According to r²SCAN+rVV10, Ag3Co3Se5S (No. 8) (remark: doubtful: the cell and its end members may not have kept one structure) has a mixing enthalpy with respect to R-3m AgCoS2 and R-3m AgCoSe2 of 5.898 meV per atom.